Q: What does LAK on r2SCAN geometries give for an O atom (bonded to 3 In and 1 Ga; 2.57 Å from the defect) at an O vacancy holding one H (charge +1; as H on metal; the missing O was bonded to 2 In and 2 Ga; nearest metals Ga at 2.0 Å, In at 2.0 Å, In at 2.2 Å, Ga at 2.5 Å and Ga at 3.7 Å) in a-InGaO (In:Ga = 2:1) (remark: such values missed their lab check; a learned potential made the glass)?
A: The nuclear quadrupole coupling constant C_Q of ¹⁷O is -1.56 MHz.

Task: estimate the LAK on r2SCAN geometries result for an O atom (of a hydroxyl; neighbours Ga at 1.91 Å (which has 4 O), Ga at 1.93 Å (5 O); H at 0.983 Å; 0.98 Å from the defect) at interstitial H (charge +1; as a hydroxyl; nearest metals Ga at 2.4 Å, Ga at 2.4 Å, Ga at 2.8 Å, Zn at 2.9 Å and Ga at 3.0 Å) in amorphous phase of In-Ga-Zn-O with 1:4:1 cation stoichiometry (remark: such values missed their lab check; a learned potential made the glass).
Answer: nuclear quadrupole coupling constant C_Q of ¹⁷O 6.13 MHz and ηQ 0.67

Q: What does r2SCAN give for an O atom (bonded to 2 In and 1 Ga; 2.96 Å from the defect) at an O vacancy with one H 2.7 Å away (charge -1; as H on metal; the missing O was bonded to 1 In, 1 Ga and 1 Zn; the metals nearest to the vacant site are Zn at 1.8 Å, In at 1.8 Å, In at 2.8 Å, In at 2.9 Å and Ga at 3.1 Å) in amorphous phase of In-Ga-Zn-O with 4:2:3 cation stoichiometry (remark: such values missed their lab check; a learned potential made the glass; metals trap two of the electrons, and in HSE06 such forms are almost never as stable as charge +1)?
A: The nuclear quadrupole coupling constant C_Q of ¹⁷O is 5.59 MHz and the ηQ is 0.19.

Q: What does LAK on r2SCAN geometries give for an O atom (bonded to 4 Zn; 3.14 Å from the defect) at an O vacancy (charge 0; the missing O was bonded to 1 In and 2 Zn; nearest metals Zn at 1.6 Å, Zn at 1.6 Å, In at 1.9 Å, Zn at 3.3 Å and Zn at 3.4 Å) in amorphous In-Zn oxide (In:Zn = 1:2) (remark: such values missed their lab check; a learned potential made the glass)?
A: The nuclear quadrupole coupling constant C_Q of ¹⁷O is 2.27 MHz.

Q: What does r2SCAN give for an O atom (bonded to 2 In and 1 Ga at 1.89 to 2.10 Å) in amorphous phase of In-Ga-Zn-O with 3:2:1 cation stoichiometry (defect-free quenched configuration #7) (remark: such values missed their lab check; a learned potential made the glass)?
A: The nuclear quadrupole coupling constant C_Q of ¹⁷O is 3.63 MHz and the ηQ is 0.58.

Task: estimate the r2SCAN result for an O atom (bonded to 1 In and 2 Ga; 3.78 Å from the defect) at an O vacancy holding two H (charge +2; as one H on metal and a hydroxyl; the missing O was bonded to 3 Ga; nearest metals Ga at 2.0 Å, Ga at 2.1 Å, Ga at 2.3 Å, Ga at 2.8 Å and Ga at 3.1 Å) in a-InGaO (In:Ga = 1:2) (remark: such values missed their lab check; a learned potential made the glass).
Answer: nuclear quadrupole coupling constant C_Q of ¹⁷O 4.28 MHz and ηQ 0.78

Task: estimate the r2SCAN result for an O atom (bonded to 1 In, 1 Ga and 2 Zn at 1.86 to 2.24 Å) in amorphous In-Ga-Zn oxide (In:Ga:Zn = 5:1:6) (defect-free, quenched sample 5) (remark: such values missed their lab check; a learned potential made the glass).
Answer: nuclear quadrupole coupling constant C_Q of ¹⁷O -3.89 MHz and ηQ 0.32

Q: What does HSE06 on r2SCAN geometries give for an O atom (bonded to 4 Zn; 3.33 Å from the defect) at an O vacancy (charge 0; the missing O was bonded to 4 Zn; nearest metals Zn at 1.3 Å, Zn at 1.7 Å, Zn at 1.8 Å, Zn at 2.9 Å and Zn at 3.5 Å) in a-GaZnO (Ga:Zn = 1:5) (remark: such values missed their lab check; a learned potential made the glass)?
A: The nuclear quadrupole coupling constant C_Q of ¹⁷O is -1.98 MHz.

Task: estimate the HSE06 on r2SCAN geometries result for an O atom (bonded to 1 In and 2 Zn; 3.90 Å from the defect) at an O vacancy (charge +2; the missing O was bonded to 3 In and 1 Zn; nearest metals In at 2.3 Å, Zn at 2.4 Å, In at 2.7 Å, In at 2.8 Å and In at 3.0 Å) in amorphous In-Zn oxide (In:Zn = 2:1) (remark: such values missed their lab check; a learned potential made the glass; includes a lasting rearrangement of the glass; the sign means little, as η is near 1).
Answer: nuclear quadrupole coupling constant C_Q of ¹⁷O 2.36 MHz

Q: What does LAK on r2SCAN geometries give for an O atom (bonded to 1 In and 2 Ga; 2.80 Å from the defect) at interstitial H (charge -1; as H on metal; nearest metals Ga at 1.6 Å, In at 2.3 Å, Ga at 3.0 Å, In at 3.1 Å and Ga at 3.2 Å) in a-InGaO (In:Ga = 1:5) (remark: such values missed their lab check; a learned potential made the glass; usually not the lowest form at this charge)?
A: The nuclear quadrupole coupling constant C_Q of ¹⁷O is 5.50 MHz.

Task: estimate the r2SCAN result for an O atom (bonded to 2 In and 2 Zn at 1.94 to 2.12 Å) in amorphous phase of In-Ga-Zn-O with 3:1:1 cation stoichiometry (defect-free quenched configuration #8) (remark: such values missed their lab check; a learned potential made the glass).
Answer: nuclear quadrupole coupling constant C_Q of ¹⁷O -2.07 MHz and ηQ 0.54

Q: What does r2SCAN give for an O atom (bonded to 1 In, 1 Ga and 1 Zn at 1.85 to 2.26 Å) in amorphous In-Ga-Zn oxide (In:Ga:Zn = 1:1:2) (defect-free, quenched sample 7) (remark: such values missed their lab check; a learned potential made the glass)?
A: The nuclear quadrupole coupling constant C_Q of ¹⁷O is 4.51 MHz and the ηQ is 0.09.

Q: What does r2SCAN give for an O atom (bonded to 2 Ga and 2 Zn; 2.49 Å from the defect) at an O vacancy (charge 0; the missing O was bonded to 2 Ga and 1 Zn; nearest metals Ga at 1.3 Å, Ga at 1.5 Å, Zn at 3.1 Å, Ga at 3.9 Å and In at 3.9 Å) in low-density amorphous InGaZnO4 (5.24 g/cm³) (remark: such values missed their lab check; a learned potential made the glass)?
A: The nuclear quadrupole coupling constant C_Q of ¹⁷O is -2.93 MHz and the ηQ is 0.70.

Task: estimate the r2SCAN result for an O atom (bonded to 3 Ga; 3.48 Å from the defect) at an O vacancy with one H 2.5 Å away (charge -1; as H on metal; the missing O was bonded to 3 In; the metals nearest to the vacant site are In at 1.6 Å, In at 1.9 Å, In at 2.2 Å, Ga at 3.2 Å and In at 3.5 Å) in amorphous In-Ga oxide (In:Ga = 1:1) (remark: such values missed their lab check; a learned potential made the glass; metals trap two of the electrons, and in HSE06 such forms are almost never as stable as charge +1).
Answer: nuclear quadrupole coupling constant C_Q of ¹⁷O 6.30 MHz and ηQ 0.17

Task: estimate the HSE06 on r2SCAN geometries result for an O atom (bonded to 2 Ga and 2 Zn; to 2 Ga and 1 Zn without the defect; 3.35 Å from the defect) at interstitial H (charge -1; as a hydroxyl; nearest metals Zn at 2.3 Å, Zn at 2.5 Å, Zn at 2.5 Å, Zn at 2.6 Å and Ga at 2.9 Å) in amorphous In-Ga-Zn oxide (In:Ga:Zn = 1:1:4) (remark: such values missed their lab check; a learned potential made the glass; it may ionize in a larger cell; metals trap two of the electrons, and in HSE06 such forms are almost never as stable as charge +1; includes a lasting rearrangement of the glass).
Answer: nuclear quadrupole coupling constant C_Q of ¹⁷O 4.70 MHz

Q: What does r2SCAN give for an O atom (bonded to 3 In; 2.86 Å from the defect) at an O vacancy (charge +2; the missing O was bonded to 3 In; nearest metals In at 2.5 Å, In at 2.6 Å, In at 2.6 Å, In at 3.4 Å and In at 3.4 Å) in a-InZnO (In:Zn = 5:1) (remark: such values missed their lab check; a learned potential made the glass)?
A: The nuclear quadrupole coupling constant C_Q of ¹⁷O is 5.45 MHz and the ηQ is 0.20.

Q: What does r2SCAN give for an O atom (bonded to 3 Ga at 1.83 to 1.89 Å) in amorphous Ga2O3 (defect-free quenched configuration #7) (remark: such values missed their lab check; a learned potential made the glass)?
A: The nuclear quadrupole coupling constant C_Q of ¹⁷O is 4.89 MHz and the ηQ is 0.46.

Q: What does LAK on r2SCAN geometries give for an O atom (bonded to 1 In and 2 Ga; to 3 Ga without the defect; 3.01 Å from the defect) at an O vacancy holding one H (charge +1; as H on metal; the missing O was bonded to 1 In and 2 Ga; nearest metals Ga at 1.8 Å, Ga at 2.2 Å, In at 3.3 Å, In at 3.4 Å and Ga at 3.5 Å) in amorphous phase of In-Ga-Zn-O with 1:2:1 cation stoichiometry (remark: such values missed their lab check; a learned potential made the glass)?
A: The nuclear quadrupole coupling constant C_Q of ¹⁷O is 3.57 MHz.

Task: estimate the HSE06 on r2SCAN geometries result for an O atom (bonded to 1 In, 2 Ga and 1 Zn at 1.88 to 2.29 Å) in amorphous phase of In-Ga-Zn-O with 2:3:1 cation stoichiometry (defect-free quenched configuration #5) (remark: such values missed their lab check; a learned potential made the glass).
Answer: nuclear quadrupole coupling constant C_Q of ¹⁷O -3.29 MHz

Task: estimate the r2SCAN result for an O atom (bonded to 2 Ga and 1 Zn; 3.87 Å from the defect) at an O vacancy holding one H (charge +1; as H on metal; the missing O was bonded to 2 Ga and 1 Zn; nearest metals Ga at 1.7 Å, Zn at 2.0 Å, Ga at 2.5 Å, Zn at 2.9 Å and Ga at 3.1 Å) in a-GaZnO (Ga:Zn = 2:1) (remark: such values missed their lab check; a learned potential made the glass; includes a lasting rearrangement of the glass).
Answer: nuclear quadrupole coupling constant C_Q of ¹⁷O 5.41 MHz and ηQ 0.32

Q: What does r2SCAN give for an O atom (bonded to 3 In and 1 Zn; 3.14 Å from the defect) at an O vacancy holding two H (charge +2; as one H on metal and a hydroxyl; the missing O was bonded to 2 In and 2 Zn; nearest metals Zn at 1.9 Å, In at 2.1 Å, Zn at 2.6 Å, In at 3.0 Å and In at 3.6 Å) in a-InZnO (In:Zn = 1:1) (remark: such values missed their lab check; a learned potential made the glass)?
A: The nuclear quadrupole coupling constant C_Q of ¹⁷O is -1.43 MHz and the ηQ is 0.60.

Task: estimate the r2SCAN result for an O atom (neighbours Ga at 1.95 Å (which has 4 O), In at 2.15 Å (5 O), In at 2.17 Å (6 O), Zn at 2.28 Å (4 O); 2.02 Å from the defect) at an O vacancy holding one H (charge -1; as H on metal; the missing O was bonded to 1 In and 2 Zn; nearest metals Zn at 1.8 Å, Zn at 2.0 Å, In at 2.1 Å, In at 3.3 Å and Ga at 3.4 Å) in amorphous phase of In-Ga-Zn-O with 3:1:2 cation stoichiometry (remark: such values missed their lab check; a learned potential made the glass; it may ionize in a larger cell; metals trap two of the electrons, and in HSE06 such forms are almost never as stable as charge +1).
Answer: nuclear quadrupole coupling constant C_Q of ¹⁷O 2.50 MHz and ηQ 0.63

Q: What does HSE06 on r2SCAN geometries give for an O atom (bonded to 4 Zn; 2.61 Å from the defect) at an O vacancy with one H 2.4 Å away (charge -1; as H on metal; the missing O was bonded to 1 In and 3 Zn; the metals nearest to the vacant site are In at 1.7 Å, Zn at 1.8 Å, Zn at 2.0 Å, Zn at 2.3 Å and In at 3.3 Å) in a-InZnO (In:Zn = 1:3) (remark: such values missed their lab check; a learned potential made the glass; it may ionize in a larger cell; metals trap two of the electrons, and in HSE06 such forms are almost never as stable as charge +1)?
A: The nuclear quadrupole coupling constant C_Q of ¹⁷O is -1.92 MHz.

Task: estimate the r2SCAN result for an O atom (bonded to 2 In and 1 Ga at 1.83 to 2.22 Å) in amorphous phase of In-Ga-Zn-O with 2:1:2 cation stoichiometry (defect-free quenched configuration #5) (remark: such values missed their lab check; a learned potential made the glass).
Answer: nuclear quadrupole coupling constant C_Q of ¹⁷O 4.85 MHz and ηQ 0.30